compound & space group & case & theory & remark & result \\
\hline
Sn2Ge2P2IBr & - & free-standing 2D crystal & PBEsol & - & mean distance to the closest neighbouring atom 2.601 angstrom; geometric thickness (center to center of the outermost atoms) 9.118 angstrom; length of lattice vector a 3.876 angstrom; unit-cell edge length b 4.481 angstrom; mean bond length at the I site for 2-fold coordination 3.037 angstrom; mean bond length at the Br site for 2-fold coordination 2.843 angstrom \\
SrCaF4 & R-3m, #166 & (11-20) facet, film thickness 4.0 Å & PBEsol & - & mean distance to the closest neighbouring atom 2.264 angstrom; height difference between the highest and lowest nuclei in the film 2.175 angstrom; shortest interatomic contact 2.221 angstrom \\
Cr3Fe4 & C2/m, #12 & (100) facet, film thickness 4.1 Å & PBEsol & doubtful & mean distance to the closest neighbouring atom 2.293 angstrom; height difference between the highest and lowest nuclei in the film 3.709 angstrom; shortest interatomic contact 2.202 angstrom \\
Mo2SSe3 & Pmn21 & sheet, 1 layer & PBE+D3(BJ) & - & mean distance to the closest neighbouring atom 2.465 angstrom; geometric thickness (center to center of the outermost atoms) 3.406 angstrom; length of lattice vector a 3.249 angstrom; unit-cell edge length b 5.624 angstrom \\
rock-salt lead selenide & - & (110) facet, film thickness 8.7 Å & LDA & - & mean distance to the closest neighbouring atom 2.825 angstrom; height difference between the highest and lowest nuclei in the film 6.262 angstrom; shortest interatomic contact 2.821 angstrom \\
Al5P3Sb2 & I-4m2 & (100) surface, 6.1 Å film & PBEsol & - & mean distance to the closest neighbouring atom 2.422 angstrom; height difference between the highest and lowest nuclei in the film 4.910 angstrom; shortest interatomic contact 2.354 angstrom \\
MgZnO2 & Pmn21, #31 & (100) facet, film thickness 8.3 Å & PBE & - & mean distance to the closest neighbouring atom 1.943 angstrom; height difference between the highest and lowest nuclei in the film 6.626 angstrom; shortest interatomic contact 1.891 angstrom \\
AgCu2Al3O6 & C2/m, #12 & (100) facet, film thickness 6.5 Å & PBEsol & - & mean distance to the closest neighbouring atom 1.811 angstrom; height difference between the highest and lowest nuclei in the film 5.948 angstrom; shortest interatomic contact 1.691 angstrom \\
Al2NP & R3m, #160 & (11-20) facet, film thickness 6.9 Å & PBEsol & - & mean distance to the closest neighbouring atom 1.976 angstrom; height difference between the highest and lowest nuclei in the film 6.335 angstrom; shortest interatomic contact 1.826 angstrom \\
HfZr2N3 & P-3m1, #164 & (10-10) facet, film thickness 5.5 Å & PBEsol & - & mean distance to the closest neighbouring atom 2.074 angstrom; height difference between the highest and lowest nuclei in the film 4.230 angstrom; shortest interatomic contact 2.023 angstrom \\
TaPO5 & - & (100)-oriented film, around 10 Å in thickness, indices relative to the ordered structure's axes, outermost O exchanged for S & PBEsol & - & mean distance to the closest neighbouring atom 1.685 angstrom; geometric thickness (center to center of the outermost atoms) 10.10 angstrom; distance from a substituent to the closest unsubstituted atom of the slab 1.916 angstrom \\
strontium disilicide & P-3m1, #164 & (11-20) facet, film thickness 9.9 Å & PBEsol & - & mean distance to the closest neighbouring atom 2.668 angstrom; height difference between the highest and lowest nuclei in the film 8.414 angstrom; shortest interatomic contact 2.363 angstrom \\
HfZrWN3 & Imm2, #44 & (010) facet, film thickness 6.7 Å & PBE & - & mean distance to the closest neighbouring atom 2.175 angstrom; height difference between the highest and lowest nuclei in the film 4.780 angstrom; shortest interatomic contact 2.112 angstrom \\
AuCu2 & P-3m1, #164 & (11-20) facet, film thickness 5.6 Å & PBE & - & mean distance to the closest neighbouring atom 2.501 angstrom; height difference between the highest and lowest nuclei in the film 4.274 angstrom; shortest interatomic contact 2.428 angstrom \\
Ag2Ga & P-62m, #189 & (10-10) facet, film thickness 13.6 Å & PBE & - & mean distance to the closest neighbouring atom 2.743 angstrom; height difference between the highest and lowest nuclei in the film 11.63 angstrom; shortest interatomic contact 2.683 angstrom \\
In2GaN2As & Imm2, #44 & (010) facet, film thickness 3.7 Å & PBEsol & - & mean distance to the closest neighbouring atom 2.069 angstrom; height difference between the highest and lowest nuclei in the film 6.439 angstrom; shortest interatomic contact 1.933 angstrom \\
antifluorite potassium telluride & - & (111) facet, film thickness 4.8 Å & r2SCAN & - & mean distance to the closest neighbouring atom 3.533 angstrom; height difference between the highest and lowest nuclei in the film 2.290 angstrom; shortest interatomic contact 3.533 angstrom \\
TaSiC2 & P63mc, #186 & (10-10) facet, film thickness 13.9 Å & PBEsol & - & mean distance to the closest neighbouring atom 1.925 angstrom; height difference between the highest and lowest nuclei in the film 12.85 angstrom; shortest interatomic contact 1.836 angstrom \\
orthorhombic cadmium stannate & - & (010) facet, film thickness 5.0 Å & PBEsol & - & mean distance to the closest neighbouring atom 2.090 angstrom; height difference between the highest and lowest nuclei in the film 3.512 angstrom; shortest interatomic contact 2.056 angstrom \\
Ir5CoAl6 & Cmmm & (010) surface, 6.4 Å film & PBE & - & mean distance to the closest neighbouring atom 2.551 angstrom; height difference between the highest and lowest nuclei in the film 4.362 angstrom; shortest interatomic contact 2.497 angstrom \\
stishovite (silica) & P42/mnm, #136 & (110) facet, film thickness 11.8 Å & LDA & - & mean distance to the closest neighbouring atom 1.724 angstrom; height difference between the highest and lowest nuclei in the film 11.26 angstrom; shortest interatomic contact 1.665 angstrom \\
B1 niobium carbide & - & (001) facet, film thickness 9.0 Å & PBE & - & mean distance to the closest neighbouring atom 2.140 angstrom; height difference between the highest and lowest nuclei in the film 6.780 angstrom; shortest interatomic contact 2.047 angstrom \\
GaAl2Sb3 & Imm2, #44 & (010) facet, film thickness 6.6 Å & PBE & - & mean distance to the closest neighbouring atom 2.693 angstrom; height difference between the highest and lowest nuclei in the film 4.933 angstrom; shortest interatomic contact 2.682 angstrom \\
InTe & R3m & sheet, 3 layers & PBE+D3(BJ) & - & mean distance to the closest neighbouring atom 2.825 angstrom; geometric thickness (center to center of the outermost atoms) 22.98 angstrom; mean layer spacing 8.694 angstrom \\